DFT results

When a 2D sheet of rhombohedral ordered In<sub>0.5</sub>Ga<sub>0.5</sub>Se<sub>0.5</sub>Te<sub>0.5</sub> (#160) (1 layer) is calculated with LDA, the energy of formation is -0.37 eV/atom.
When cubic AuGe<sub>2</sub> (#225) is calculated with PET-MAD-S 1.6 (machine-learned potential), the energy of formation is 0.16 eV/atom.